Calculated properties

According to rev-vdW-DF2, WSeTe (P-6m2, No. 187) (under biaxial strain of +2% in the (0001) plane) has an ε<sub>zz</sub> (z normal to the (0001) plane) of -0.992 %.
At the r2SCAN level, Ta<sub>2</sub>CN (P3m1, No. 156) (under biaxial strain of -1% in the (0001) plane) shows an ε<sub>zz</sub> (z normal to the (0001) plane) of 0.913 %.
At the PBEsol level, MoW<sub>4</sub>N<sub>5</sub> (P-6m2, No. 187) (under biaxial strain of +0.8% in the (0001) plane) shows an ε<sub>zz</sub> (z normal to the (0001) plane) of -0.669 %.
According to PBE, wurtzite MgTe (under biaxial strain of +1.5% in the (0001) plane) has an ε<sub>zz</sub> (z normal to the (0001) plane) of -1.235 %.
At the PBE level, ZnMgO<sub>2</sub> (R-3m, No. 166) (under biaxial strain of +1.5% in the (0001) plane) shows an ε<sub>zz</sub> (z normal to the (0001) plane) of -0.861 %.
According to PBE, Ta2NbN3 (P-6) (-2.4% biaxial strain in the (0001) plane) has an ε<sub>zz</sub> (z normal to the (0001) plane) of 1.279 %.
According to rev-vdW-DF2, GeBi<sub>4</sub>Te<sub>7</sub> (P-3m1, No. 164) (under biaxial strain of -3% in the (0001) plane) has an ε<sub>zz</sub> (z normal to the (0001) plane) of 3.359 %.
According to PBEsol, InAlN2 (P3m1) (+1% biaxial strain in the (0001) plane) has an ε<sub>zz</sub> (z normal to the (0001) plane) of -0.588 %.
According to PBE, IrRu (P-6m2, No. 187) (under biaxial strain of -3.6% in the (0001) plane) has an ε<sub>zz</sub> (z normal to the (0001) plane) of 2.242 %.
According to r2SCAN, Zn<sub>2</sub>CdMgS<sub>4</sub> (P3m1, No. 156) (under biaxial strain of -1.5% in the (0001) plane) has an ε<sub>zz</sub> (z normal to the (0001) plane) of 1.085 %.
According to PBEsol, Cu5FeSe6 (P3m1) (+1.5% biaxial strain in the (0001) plane) has an ε<sub>zz</sub> (z normal to the (0001) plane) of -1.040 %.
At the PBEsol level, α-GeTe (R3m, No. 160) (under biaxial strain of -0.8% in the (0001) plane) shows an ε<sub>zz</sub> (z normal to the (0001) plane) of 0.738 %.
According to PBE, In<sub>3</sub>Ni<sub>2</sub> (P-3m1, No. 164) (under biaxial strain of +2% in the (0001) plane) has an ε<sub>zz</sub> (z normal to the (0001) plane) of -1.224 %.
At the PBEsol level, LaSb5O12 (R-3m) (+1.5% biaxial strain in the (0001) plane) shows an ε<sub>zz</sub> (z normal to the (0001) plane) of -0.964 %.
At the PBEsol level, wurtzite ZnSe (P63mc) (+1.5% biaxial strain in the (0001) plane) shows an ε<sub>zz</sub> (z normal to the (0001) plane) of -0.905 %.
At the PBE level, ScYAl2O6 (P-3m1) (-2% biaxial strain in the (0001) plane) shows an ε<sub>zz</sub> (z normal to the (0001) plane) of 2.039 %.
According to rev-vdW-DF2, MoWSeTe<sub>3</sub> (P3m1, No. 156) (under biaxial strain of -1% in the (0001) plane) has an ε<sub>zz</sub> (z normal to the (0001) plane) of 0.477 %.
According to PBE, ilmenite-type MnSnO3 (R-3) (+1.5% biaxial strain in the (0001) plane) has an ε<sub>zz</sub> (z normal to the (0001) plane) of -1.494 %.
According to PBE, W<sub>4</sub>VN<sub>5</sub> (P-6m2, No. 187) (under biaxial strain of -1.5% in the (0001) plane) has an ε<sub>zz</sub> (z normal to the (0001) plane) of 0.994 %.
At the PBE level, Zn<sub>7</sub>CdTe<sub>8</sub> (R3m, No. 160) (under biaxial strain of -1% in the (0001) plane) shows an ε<sub>zz</sub> (z normal to the (0001) plane) of 0.597 %.
According to PBEsol, ZnHgTe<sub>2</sub> (R3m, No. 160) (under biaxial strain of +2.4% in the (0001) plane) has an ε<sub>zz</sub> (z normal to the (0001) plane) of -1.716 %.
At the PBE+D3(BJ) level, MoWS<sub>4</sub> (P-6m2, No. 187) (under biaxial strain of -3% in the (0001) plane) shows an ε<sub>zz</sub> (z normal to the (0001) plane) of 1.043 %.
According to PBE, LiNbO3-type TaLiO<sub>3</sub> (under biaxial strain of +1.2% in the (0001) plane) has an ε<sub>zz</sub> (z normal to the (0001) plane) of -0.688 %.
At the PBE+D3(BJ) level, WTaS<sub>2</sub>Se<sub>2</sub> (P3m1, No. 156) (under biaxial strain of -1.5% in the (0001) plane) shows an ε<sub>zz</sub> (z normal to the (0001) plane) of 0.409 %.
According to PBEsol, NbTaLi<sub>2</sub>O<sub>6</sub> (R-3, No. 148) (under biaxial strain of +0.8% in the (0001) plane) has an ε<sub>zz</sub> (z normal to the (0001) plane) of -0.580 %.
At the PBEsol level, HfNb4C2N3 (R3m) (+0.8% biaxial strain in the (0001) plane) shows an ε<sub>zz</sub> (z normal to the (0001) plane) of -0.702 %.
According to PBE, Cu<sub>2</sub>Pt (P-3m1, No. 164) (under biaxial strain of +0.5% in the (0001) plane) has an ε<sub>zz</sub> (z normal to the (0001) plane) of -0.399 %.
At the PBEsol level, NbTaAg<sub>2</sub>O<sub>6</sub> (R3, No. 146) (under biaxial strain of +1.5% in the (0001) plane) shows an ε<sub>zz</sub> (z normal to the (0001) plane) of -1.636 %.
At the PBE+D3(BJ) level, Sn4S5Se3 (P3m1) (-3% biaxial strain in the (0001) plane) shows an ε<sub>zz</sub> (z normal to the (0001) plane) of 2.268 %.
According to PBEsol, YbMn₂Sb₂ (P3̄m1) (-2% (0001) biaxial strain) has an ε<sub>zz</sub> (z normal to the (0001) plane) of 1.980 %.
According to PBE, ZnIn2SiO6 (R-3) (+2% biaxial strain in the (0001) plane) has an ε<sub>zz</sub> (z normal to the (0001) plane) of -0.932 %.
At the PBEsol level, GeSi<sub>3</sub> (R3m, No. 160) (under biaxial strain of +1.5% in the (0001) plane) shows an ε<sub>zz</sub> (z normal to the (0001) plane) of -0.618 %.